Task: estimate the r2SCAN+rVV10 result for ThBeSi in I4_1md.
Answer: volume 19 Å³ per atom

Task: estimate the r2SCAN+rVV10 result for NaSr2Ni3N3 in Pmmm.
Answer: formation energy -0.5 eV per atom